1. product complex of the gas-phase ligand exchange Ru(CH3)Cp(CO)2 + AlCl3 → RuCpCl(CO)2 + Al(CH3)Cl2, multiplicity = 1: r²SCAN-D4//ωB97X-D3(BJ) (remark: not checked against measurements) ΔH(298 K) relative to separated reactants -56.8 kJ mol⁻¹
2. pristine Ru(0001) slab, band of the C-C stretch of CH2 bonded to C and two Ru (mixed with the scissor of CH2 bonded to C and two Ru; one mode per cell) at the reacting site after the step Et* → CH2=CH2* + H* (earlier: Et is adsorbed alone), A_cell = 1.0 nm²: PBEsol (remark: the product may have lower forms) ⟨d⟩ of the stretching bonds 1.455 Å
3. amorphous In2O3, O atom (bonded to 4 In; 3.70 Å from the defect) at an O vacancy holding one H (charge +1; as H on metal; the missing O was bonded to 3 In; nearest metals In at 2.1 Å, In at 2.2 Å, In at 2.3 Å, In at 3.1 Å and In at 3.2 Å): HSE06 on r²SCAN geometries (remark: such values missed their lab check; a learned potential made the glass) nuclear quadrupole coupling constant C_Q of ¹⁷O -1.99 MHz
4. gas-phase abstraction Si(CH3)3(N(CH3)2) + Cl → Si(CH2)(CH3)2(N(CH3)2) + HCl: PBE0-D3(BJ)//ωB97X-D3(BJ) (remark: the same calculation in ωB97M-V missed its lab check on activation energies; the saddle lies below the separated products) enthalpy of activation at 298 K (doublet pathway, from separated reactants) -45.2 kJ mol⁻¹